| crystal | space group | case | theory | remark | result |
|---|---|---|---|---|---|
| aqueous conversion of [Cu(C6H4O2)2]²⁻ (square planar, doublet, ligand bound by 4 phenolic O) to [Cu(C6H4O2)(C6H5O2)(OH)]²⁻ (square planar, doublet, ligand bound by 3 phenolic O, protonated at phenolic O) | - | balanced by liquid water; ligand, in any protonation state: catecholate | LC-ωPBE-D3(BJ)/SMD//B3LYP-D4 with no outer waters | not checked against measurements | standard Gibbs energy change at 25 °C 40.2 kJ/mol |
| aqueous complexation of [Hf(OH)2(H2O)6]²⁺ by C3H4O4 yielding [Hf(C3H2O4)(H2O)6]²⁺ + 2 H2O | - | ligand, in any protonation state: malonate | ωB97M-V/C-PCM//B3LYP-D4 with no outer waters | not checked against measurements, and ωB97M-V/SMD's mean absolute error on binding constants is 8.1 log units | log10 of the equilibrium constant at 25 °C 2.3 |
| a-Si:H supercell of composition H12Si108 (hydrogen atomic fraction 10%) | - | reaction Si-Si + NH3 → Si-NH2 + H-Si of one molecule with one Si-Si bond, at one 2.45 Å bond picked for a low product, with the attacked Si bonded to 1 H and 3 Si, and the leaving Si to 4 Si at angles of 109°, 119° and 122° to the bond | rev-vdW-DF2 on r2SCAN+rVV10 geometries | not checked against measurements; a learned potential made the glass; other bonds change too; some cells of the glass have a lower form; the energy may include a settling of the glass | energy of the molecule beside the bond before it reacts (relative to the free gas and the empty glass) -1.57 eV |
| reaction CH* → C* + H* on Si-terminated MnP-type RhSi(011) (axes b < a < c) | - | - | harmonic transition-state theory on rev-vdW-DF2 | this method missed its lab check on barriers | log10 of the forward rate constant in s⁻¹ (200 °C) -1.1; log10 of the forward rate constant in s⁻¹ (300 °C) 1.4; log10 of the forward rate constant in s⁻¹ (400 °C) 3.2; log10 of the backward rate constant in s⁻¹ (300 °C, per site at unit coverages) 6.6 |
| amorphous In-Ga-Zn oxide (In:Ga:Zn = 3:1:2) | - | In atom (bonded to 6 O; 3.87 Å from the defect) at interstitial H (charge -1; as H on metal; nearest metals In at 1.8 Å, In at 2.1 Å, Zn at 2.6 Å, Ga at 3.1 Å and In at 3.2 Å) | LAK on r2SCAN geometries | such values missed their lab check, which had only other elements; a learned potential made the glass; usually not the lowest form at this charge | quadrupole coupling C_Q of ¹¹⁵In 63 MHz |
| a-InGaZnO4 (cooling rate 270 K/ps) | - | Zn atom (bonded to 4 O at 1.92 to 2.02 Å) (the lower in coupling of 2 such), defect-free, quenched sample 1 | LAK on r2SCAN geometries | such values missed their lab check; a learned potential made the glass | quadrupole coupling C_Q of ⁶⁷Zn -21.0 MHz |
| ionizing electron–SiH2(OH2) collision in the gas phase that yields the SiH2 cation, a neutral H2O fragment and 2 free electrons | - | - | PBE0-D3(BJ)//ωB97X-D3(BJ) | not checked against measurements | thermochemical threshold energy at 0 K 9.58 eV |
| gaseous BH3(PH3) | - | name: trihydrido(phosphine)boron | ωB97M-V//ωB97X-D3(BJ) | not checked against measurements | vertical ionization energy 11.16 eV; adiabatic ionization energy 9.50 eV |
| the reaction RhCl(PF3)2* → Rh(PF3)2* + Cl* on Rh(111) precovered with 2.5 Cl per nm² | - | 1.57 nm² cell | harmonic transition-state theory on optB88-vdW//rev-vdW-DF2 | the same calculation in rev-vdW-DF2 missed its lab check on clean surfaces' barriers; may be too fast, as any rise to the separated fragments isn't counted | log10 of the reaction probability per collision from the gas (300 °C, if the layer doesn't block it) 0.0 |
| adsorbed Cu cluster of size n = 6 on Si(111) whose top Si atoms each carry one H | - | lowest form found, unreacted with the surface | rev-vdW-DF2 | the same calculation in r2SCAN+rVV10 missed its lab check; a larger cell may hold a lower, longer shape; rests on an intact structure that is metastable against reacting with the surface | energy per atom relative to the bulk metal 1.24 eV; binding energy per atom against free atoms (positive if bound) 2.36 eV; energy to split into adsorbed clusters of 4 and 2 atoms 1.77 eV; energy to split into adsorbed clusters of 3 and 3 atoms 2.38 eV |
| B2 NiAl | Pm-3m | Zn on Al's site | RPBE | not checked against measurements | relaxation volume 0.2 Å³; slope of the formation energy with tensile biaxial strain in the (001) plane -1 meV/%; slope of the formation energy with tensile strain under uniaxial stress along [100] 0 meV/% |
| a-HfO2 (F coverage: 6.7 nm⁻²) | - | reaction F* + RuO4 → RuO4F* (bound by one of its O in the place of that F), 1.19 nm² cell | HSE06-D3(BJ)//r2SCAN+rVV10 | r2SCAN+rVV10 missed its lab check on barriers; one patch of a glass that a learned potential made; the slab has a lower form | activation barrier (from the adsorbed state) 1.68 eV; transition-state energy (relative to the separated reactants) 0.78 eV |